Computed values

We ran transition-state theory on RPBE//r2SCAN+rVV10 on the reaction O-H* + O-Zr(NMe2)3* → (O)2Zr(NMe2)2* + HNMe2 (later ligand exchange; following O-H* + Zr(NMe2)4 → O-Zr(NMe2)3* + HNMe2; the grafted Zr is bonded to one O and two OH of the surface) on hydroxylated α-Al2O3(0001), with 15.3 bridging OH per nm² (1.37 nm² cell) (remark: r2SCAN+rVV10 missed its lab check on barriers; the products lie above the transition state) and found that its log10(k/s⁻¹) at 100 °C is 11.4, its log10(k/s⁻¹) at 200 °C is 11.6, its log10(k/s⁻¹) at 300 °C is 11.8 and its log10(k/s⁻¹) at 400 °C is 11.9.